[RPBE] Cu/Co(10-10) (single adatom): shortest adatom–Co bond length at the global-minimum site = 2.46 Å, adatom z coordinate at its ground-state site, with the clean surface's topmost atom at z = 0 = 1.47 Å, Bader partial charge at the energetically preferred site = -0.02 e, magnitude of the Hirshfeld atomic spin population N↑ − N↓ of the adatom at the minimum-energy site = 0.09 μB